DFT results

compound	space group	case	functional	remark	surface energy σ [J m⁻²]
CsZnAs	P-6m2	(11-20) surface, 8.4 Å film	PET-OMat-S (machine-learned potential)	-	0.2
BaSn2Te3(010) surface	P-1	14.0 Å thick film	SG4	doubtful: it includes the strain energy of another functional's geometry	0.3